Computed values

With GGA-PBEsol, we obtain for tetragonal Cs₅ClBr₄ (space group I4/m) a bulk modulus of 13 GPa.

As measured, bulk ZrOs (Pm-3m) has a band gap of 0 eV (a metal, no gap). Calculations on the (110) face of CsCl-type ZrOs (13.9 Å film) with GGA-PBE yield a theoretical band gap of 0.00 eV.